Calculated properties

r2SCAN meta-GGA gives InBN₂ (R3m) (at a pressure of 5 GPa) a computed band gap of 1.2 eV.

r2SCAN meta-GGA predicts that ScBN₂ (P3m1) has a computed band gap of 2.5 eV.

In the lab, C (diamond, Fd-3m) at ambient pressure shows a band gap of 5.45 eV (298 K). GW (G0W0 from PBE) gives carbon (Fd3̄m) (at a pressure of 8 GPa) a computed band gap of 5.6 eV.

DFT (PBE) gives Rb₂GeClI₅ (I4mm) (at a pressure of 2 GPa) a computed band gap of 0.0 eV.